Calculated properties

Task: estimate the r²SCAN with HSE06 band edges result for AlSb (110) with a Tb overlayer (remark: this method failed a lab check: a barrier's change between two contacts on one III–V crystal; this method failed a lab check: a barrier's change between two nitrides or other such compounds on Si or Ge; 4f levels left out).
Answer: n-type SBH 0.693 eV and p-type SBH 0.878 eV